Simulation summary

We ran PBEsol on Ag$_8$In$_3$Sn in R3m (+2% uniaxial strain along [0001]) and found that its mean density of states in a window of roughly ±0.4 eV centred on E$_F$ is 0.344 states/eV per atom, its strain energy per atom is 1.815 meV/atom and its longitudinal stress in uniaxial tension (+) or compression (−) is 1.656 GPa.